Simulation summary

Q: What does a mean-field microkinetic model on optB88-vdW//rev-vdW-DF2 (worse than guessing on published processes) give for thermal ALD of Rh on Rh(111) using Rh(hfac)(CO)$_2$ followed by N$_2$O (doses: 10 Pa for 2 s then 100 Pa for 10 s, with 5 s purges, hfac: hexafluoroacetylacetonate) (remark: this model missed its lab check; the model has no sink for the precursor's carbon, so any that stays limits growth; self-limited growth; not yet steady)?
A: The net Rh atom uptake per ALD cycle at 300 °C is 1.9 atoms/nm².